Q: What does r2SCAN+rVV10 give for PtH14C10O4 (#2)?
A: The electron effective mass along an axis tilted 14 degrees from [101] is 2.2 m_0, the electron effective mass along an axis tilted 12 degrees from [11−1] is 3.7 m_0 and the electron effective mass along an axis tilted 4 degrees from [1−10] is 9.2 m_0.

Task: estimate the r2SCAN meta-GGA result for N4 O9 Ra3 Si6 (#143).
Answer: conduction-band effective mass parallel to the ab plane 0.40 m_0 and electron effective mass along c 0.36 m_0

Task: estimate the r2SCAN meta-GGA result for Al1 Bi1 Ge1 O5 (#15).
Answer: me* along [101] 0.51 m_0 and electron effective mass perpendicular to that direction 1.7 m_0

Task: estimate the r2SCAN meta-GGA result for F6 K2 Re1 (#164).
Answer: conduction-band effective mass parallel to the ab plane 16 m_0

Q: What does r2SCAN meta-GGA give for Cr1 Na3 O8 Tl3 (#166)?
A: The conduction-band effective mass parallel to the ab plane is 0.55 m_0 and the electron effective mass along c is 3.3 m_0.

Q: What does r2SCAN meta-GGA give for F7 Hf1 Y1 (#4)?
A: The electron effective mass along b is 1.4 m_0, the me* along a is 1.5 m_0 and the electron effective mass perpendicular to the ab plane is 38 m_0.

Task: estimate the r2SCAN meta-GGA result for Ac1 Ca1 N3 Sn1 (#59).
Answer: me* along a 0.16 m_0, electron effective mass along b 0.26 m_0 and electron effective mass along c 0.70 m_0

Q: What does r2SCAN+U give for B2 Mn4 O25 S6 (#147)?
A: The conduction-band effective mass parallel to the ab plane is 31 m_0.